Simulation summary

We ran PBEsol on HSE06 geometries on an interstitial O atom (O_i) in 4H-SiC (No. 186) (4H polytype, charge +1, spin 1/2, about Cs symmetry, nucleus: Si with 4 C at 1.81 to 1.87 Å, 1.81 Å from the atom with the most spin, mean of 2 alike) and found that its N↑ − N↓ in the atom's Voronoi cell is 0.012 electrons.
We ran PBE0-D3(BJ) on gaseous [BCl2(NH2)]2 and found that its permanent electric dipole moment is 0.02 D, its E(HOMO) is -8.66 eV, its computed HOMO–LUMO gap is 8.10 eV, its vibrational zero-point energy is 192.7 kJ/mol, its molar entropy under standard conditions of pressure, 298 K is 385 J/(mol K) and its harmonic wavenumber of the strongest infrared band is 1106 cm-1.
When an isolated pair of neutral Fe and Ir atoms (lowest electronic state found, spin-unrestricted) is calculated with scalar-relativistic LDA (remark: unlike r2SCAN's), the N↑ − N↓ at 1 Å separation is 1 and the N↑ − N↓ at 1.5 Å separation is 1.
We ran B3LYP-D4/C-PCM with 12 explicit outer waters on [Co(C6H4O2)(OH)(H2O)]− in water (tetrahedral, quartet, ligand bound by 2 phenolic O; ligand, in any protonation state: catecholate) and found that its mean bond length from Co to the ligand's phenolic O is 1.998 Å, its Co–O(H) bond length (avg.) is 1.931 Å, its average cobalt–water bond length is 2.037 Å, its count of donated hydrogen bonds to outer-sphere water is 3 and its no. of H-bonds accepted from outer H₂O is 6.
We ran transition-state theory on optB88-vdW//r2SCAN+rVV10 on the reaction O-[C3H9Si]* + Ru(EtCp)2 → O-Ru(EtCp)* + [C3H9Si]EtCp (Ru(EtCp)2 = bis(ethylcyclopentadienyl)ruthenium) at a full inhibitor layer of (diethylamino)trimethylsilane (bound by SiMe3(NEt2) + H* → SiC3H9* + C4H11N; 0.7 per nm²) on SiOCH, modeled as methylated amorphous SiO2 with 2.8 Si-CH3 and 1.4 OH per nm² (1.45 nm² cell, gas at 10 Pa) (remark: not checked against measurements; from a constrained structure, not a true saddle; one patch of a glass that a learned potential made; the final products' energy is unknown; the slab may have a lower form; with estimated vibrations) and found that its log10 of the net turnover frequency in s⁻¹ at 150 °C, neglecting competing reactions is -41.0, its log10 of the net turnover frequency in s⁻¹ at 250 °C, neglecting competing reactions is -33.4 and its log10 of the net turnover frequency in s⁻¹ at 350 °C, neglecting competing reactions is -28.2.
We ran transition-state theory on optB88-vdW//r2SCAN+rVV10 on the reaction N-H* + RuCp2 → N-Ru(C5H5)* + CpH (RuCp2 = bis(cyclopentadienyl)ruthenium) at a full inhibitor layer of butanal (bound by butanal → C4H8O*; 0.9 per nm²) on a-Si3N4 with 4.3 NH2/nm² and 4.3 NH/nm² (1.16 nm² cell, gas at 10 Pa) (remark: not checked against measurements; its edge-sharing tetrahedra may be unusually reactive; one patch of a glass that a learned potential made; the slab has a lower form; with estimated vibrations) and found that its Arrhenius activation energy of the reaction from the adsorbed state at 250 °C is 2.26 eV, its log10 of the rate constant from the adsorbed state in s⁻¹ at 250 °C is -10.0, its log10 of the back-reaction rate constant in s⁻¹ at 250 °C is 7.5, its E_a for desorption of the gaseous product (Arrhenius, 250 °C) is 1.13 eV, its log10(k_des/s⁻¹) of the gaseous product at 250 °C is 7.5 and its base-10 logarithm of the reactive sticking coefficient, 250 °C is -17.5.
We ran HSE06 ΔSCF on r2SCAN+rVV10 geometries on a C atom (in C2H5; bonded to 2 H and C, and to Si of the surface) of reacted AlEt3 (split into C4H10AlCl (with Cl from the slab, with no bond to the surface) and C2H5 (on Si)) on Si(100)-(2×1), with one Cl on each dimer atom (coverage 0.85 per nm²) (remark: its lab check passed, but had no case like this; other products may be lower) and found that its carbon 1s ionisation energy referred to the adsorbate-free surface's vacuum level after calibration against a single measured line is 289.03 eV.
When the etch step *RuF4 + *F → RuF5(g) (the Ru is an adatom, and takes F from the terrace) on F-covered Ru(0001) (8.9 F atoms per nm² on the terrace) (1.01 nm² cell) is calculated with r2SCAN+rVV10 (remark: not checked against measurements), the barrier height measured from the initial state of the reaction path is 0.68 eV and the E_a,rev (from the adsorbed products) is 0.67 eV.
When the reaction AlH(AsH3)(g) + e⁻ → Al(AsH3)⁺(g) + H(g) + 2e⁻ is calculated with PBE0-D3(BJ)//ωB97X-D3(BJ) (remark: not checked against measurements; the neutral has a lower form), the thermodynamic threshold (T = 0 K) is 8.37 eV.
We ran r2SCAN-D4//ωB97X-D3(BJ) on the gas-phase dissociative electron attachment e⁻ + MoCl3(OMe) → MoCl2(OMe) + Cl⁻ (remark: not checked against measurements) and found that its thermodynamic threshold (T = 0 K) is 0.02 eV.
When polar orthorhombic (Pca21) HfO2 with Ce on 37.5% of the cation sites (stress-free, one quasi-random Hf20Ce12O64 cell, lowest unconstrained path found for polarization reversal in 32 formula units) is calculated with r2SCAN+rVV10 (remark: not checked against measurements; the polar phase is strongly distorted), the activation barrier for ferroelectric switching is 0.3 meV per formula unit.
We ran r2SCAN + a wind-force scattering model on the hop of a single Si impurity into an adjacent Nb vacancy in Nb (No. 229) (2.86 Å jump with fractional vector 0.5, 0.5, 0.5) (remark: this method missed its lab check; its sign is often wrong in transition metals) and found that its electron-wind parameter K = ρZ_wind for I ∥ jump vector, counted negative when the wind drives the atom along the electron flow is 70 μΩ cm.
When the reaction Mo(CH2CHCH2)Cp(CO)2* → MoCp(CO)2* + CH2CHCH2* on Mo(110) precovered with 1.7 (Cp) per nm² (1.75 nm² cell) is calculated with RPBE//rev-vdW-DF2 (remark: an adsorbed state may be short-lived; no saddle, as the path falls straight to the products), the barrier along the proposed path, relative to the adsorbed reactant is 0.06 eV.
When a substitutional Ag impurity at the In site (Ag_In) in ZnInGaO4 (No. 160) is calculated with r2SCAN with HSE06 band edges, the highest stable defect charge state is 2 e.
We ran HSE06-D3//r2SCAN+rVV10 on adsorbed TiCl4 on rutile TiO2(110) after chlorination to 2.6 terminal plus 2.6 bridging Cl per nm² (coverage 0.87 per nm², intact) (remark: not checked against measurements; depends on the slab's thickness) and found that its adsorption energy, negative when adsorption is favourable is -0.90 eV.
We ran ωB97M-V//ωB97X-D3(BJ) on gaseous IrH2F2 (name: difluorodihydridoiridium) and found that its Ir 5d weight in the excess-electron MO of the relaxed anion is 81 %, its F 2p weight in the excess-electron MO of the relaxed anion is 18 % and its root-mean-square radius of the excess electron's orbital at the optimized anion geometry is 1.3 Å.
We ran r2SCAN+rVV10 with HSE06 band edges + a polaron self-interaction correction on a substitutional Sn impurity at the P site (Sn_P) in InP (remark: may be too deep; a charge may not be stable; this method missed its lab check) and found that its acceptor ionization energy (0/-1) is 0.67 eV and its E_CBM - E(0/-1) is 0.74 eV.
We ran LAK + Landauer transport on the C11b WSi2 (-3 0 -1)/(5 -3 4) 45° asymmetric grain boundary (remark: the same calculation in r2SCAN missed its lab check on pure metals' clean boundaries; sensitive to the cell, as the crystal has few channels; a form of nearly equal energy has another resistance) and found that its area-specific resistance is 24.4 fΩ m², its average reflection probability R for electrons incident from the (-3 0 -1) grain is 76.1 %, its average reflection probability R for electrons incident from the (5 -3 4) grain is 77.0 % and its Landauer conductance per unit area is 0.03134 ×10¹⁵ S/m².
We ran rev-vdW-DF2 on the reaction Al(N(CH3)2)F* → Al(N(CH3)2)* + F* on Al/Ni-terminated NiAl(110) (remark: this method missed its lab check; the top lies below the separated reactants or products) and found that its activation barrier relative to the adsorbed reactant is 1.07 eV.
We ran rev-vdW-DF2 on the reaction Ta(CH3)Cl* → Ta(CH3)* + Cl* on N-terminated ε-TaN(10-11) and found that its Ta-Cl bond length in the transition state (breaking bond) is 3.06 Å, its imaginary frequency of the transition state (magnitude, rigid slab) is 55 cm-1, its net Bader charge of the adsorbate at the transition state is 0.24 e and its ZPE correction to E_a,fwd is -0.05 eV.
We ran rev-vdW-DF2 on niobium occupying one tungsten site in a single layer of 2H-WS2 in vacuum with both in-plane lattice constants expanded by 4% (remark: not checked against measurements) and found that its neutral formation energy from bcc Nb and bcc W is -1.10 eV.
We ran transition-state theory on ωB97M-V//r2SCAN+rVV10 on the reaction O-H* + HfCl4 → O-HfCl3* + HCl at a full inhibitor layer of ethanol (bound by EtOH + OH* → C2H5O* + H2O; 5.4 per nm²) on a-Al2O3 with a surface OH coverage of 7.2 per nm² (1.11 nm² cell, gas at 10 Pa) (remark: not checked against measurements; one patch of a glass that a learned potential made; the slab has a lower form; with estimated vibrations) and found that its log10 of the net turnover frequency in s⁻¹ at 150 °C, neglecting competing reactions is 1.7, its log10 of the net turnover frequency in s⁻¹ at 250 °C, neglecting competing reactions is 1.7 and its log10 of the net turnover frequency in s⁻¹ at 350 °C, neglecting competing reactions is 1.4.
When the gas-phase dissociative electron attachment e⁻ + Si(CF3)Cl2 → SiCl2 + CF3⁻ is calculated with ωB97M-V//ωB97X-D3(BJ) (remark: not checked against measurements), the thermodynamic threshold (T = 0 K) is -0.22 eV.
We ran r2SCAN+SOC + Boltzmann transport with a constant mean free path on YPdGe (No. 44) (r2SCAN structure, axes a < c < b) (remark: the same calculation in r2SCAN missed its lab check; so anisotropic that a polycrystal's value can lie far from the mean) and found that its single-band carrier concentration at 295 K from the absolute value of the mean R_H is 1.33 ×10²² cm⁻³ and its ratio of Hall mobility to mean free path (in nm) at 295 K is 1.78 cm²/Vs.
When a surface Si atom (bonded to 2 Si and 3 Ti, and to N of the adsorbate; 0.1 Å below the adsorbate-free surface's top heavy atom; one of 2 alike) beside adsorbed atomic N on bare C54-TiSi2(001) (coverage 0.64 per nm²) is calculated with PBEsol ΔSCF on r2SCAN+rVV10 geometries (remark: its lab check passed, but had no case like this; the thin slab distorts; the surface is metastable, as it has a lower form), the Si 2p3/2 XPS peak position on a Fermi-referenced binding-energy scale calibrated with one measured line is 99.68 eV and the Si 2p3/2 chemical shift referenced to the substrate's own Si 2p3/2 line is 0.52 eV.
We ran PBEsol on r2SCAN geometries on slip by 1/3[1-100] on the (0001) plane in ZnO (No. 186) (in the glide set, under 2% tensile biaxial strain in the plane) (remark: not checked against measurements) and found that its unstable stacking fault energy γ_usf with relaxation only normal to the slip plane is 887 mJ/m² and its γ-surface energy at the full slip vector, atoms relaxed only perpendicular to the slip plane is 82.6 mJ/m².
We ran RPBE on Ru substituting for Al at the coincidence interface of RuAl(110) with Ti-terminated TiN(111) (one antisite atom per 1.64 nm², matched at 13:21 surface cells, rotated by 11.3°, TiN strained by 1.7% and -1.2%) (remark: the same calculation in r2SCAN missed its lab check; an idealized interface, with no sites tried inside the TiN; the conductor would break within itself first) and found that its ΔW_sep per antisite (Rice–Wang), antisite on the TiN fracture surface, negative if embrittling is 1.68 eV.
When SrMg2Pd (Cmcm) (r2SCAN structure, axes a < c < b) is calculated with LAK + Boltzmann transport with a constant mean free path (remark: not checked against measurements), the orbital MR (B ⊥ I, Bλ = 100 T nm, three-axis average) is 3.3 %, the orbital MR (B ⊥ I, Bλ = 1000 T nm, three-axis average) is 67 %, the orbital Δρ/ρ (B ∥ I, three-axis average, Bℓ = 100 T nm) is 1.3 % and the orbital Δρ/ρ (B ∥ I, three-axis average, Bℓ = 1000 T nm) is 18 %.
We ran ωB97M-V/SMD//B3LYP-D4 on the aqueous cleavage of the Sn-O bond of Sn(OH)3-OSn(OH)3 (a cluster model of SnO2) by F⁻ (no further explicit waters, etchant at 1 mol/L, a path on which the metal first binds the new group) (remark: this method missed its lab check; includes the metal's uptake of water; the metal may hold too few waters; with so few waters the separated reactants lie too high, so the etchant seems too reactive; forms with a further bridge, which can be much lower, were left out) and found that its electronic energy ΔE of the prereaction complex referenced to the free reactants is -81.7 kJ/mol, its electronic energy change from the separated reactants to the first transition state (forming the Sn-F bond) is -78.8 kJ/mol, its electronic energy, with respect to the isolated reactants, of the intermediate with the bond unbroken and a new group other than H2O bound to the metal centre is -150.5 kJ/mol, its electronic energy of the tin–oxygen bond cleavage transition state (TS2) referenced to the infinitely separated reactants is -37.3 kJ/mol and its E_el(product complex) − E_el(separated reactants) is -49.4 kJ/mol.
We ran harmonic transition-state theory on r2SCAN+rVV10//rev-vdW-DF2 on the reaction IrO(chd)* → Ir(chd)* + O* on Ir(211) (chd: 1,3-cyclohexadiene) (remark: the same calculation in rev-vdW-DF2 missed its lab check on barriers; the saddle has no imaginary mode on a rigid slab) and found that its log₁₀ of the forward rate constant k_f (s⁻¹) at 200 °C is 8.9, its log₁₀ of the forward rate constant k_f (s⁻¹) at 300 °C is 9.5, its log₁₀ of the forward rate constant k_f (s⁻¹) at 400 °C is 10.0 and its log10 of the reverse rate constant in s⁻¹ at 300 °C, per site at unit coverages is 0.6.
When the etch step *GaCl + *N + HF(g) + H2O(g) → *GaCl-F + *N-H + H2O(g) (HF splitting its H-F bond over GaCl and N, with H2O as the proton's relay) on GaN(0001), with three Cl for every four top Ga atoms (at a site where one N atom starts bonded to Ga at 1.93, Ga at 1.94, Ga at 1.95, Ga at 1.98 Å, 1.05 nm² cell) is calculated with RPBE//r2SCAN+rVV10 (remark: not checked against measurements; a higher saddle may lie on the way; other bonds change too; the polar slab has an unscreened field; the saddle covers only a later part of the step), the energy barrier from the adsorbed state is 2.06 eV, the apparent activation barrier relative to the separated reactants is 2.25 eV and the maximum energy climb along the path through desorption, from any state to a later one is 2.25 eV.
We ran DFT (r2SCAN) on Al substitution for Si at the (112)[1-10] symmetric tilt GB in C11b-type MoSi2 (one solute atom per 0.82 nm²) (remark: not checked against measurements) and found that its change in Griffith work of interfacial separation per solute atom (Rice-Wang, negative if embrittling), solute at the energetically preferred site on either fracture surface is 0.28 eV, its change in ideal work of separation per area, solute in its most stable free-surface site on either side is 0.05 J/m^2 and its surface segregation energy from a substitutional site in bulk MoSi2, solute at its most stable site on either fracture surface (negative if bound) is 0.17 eV.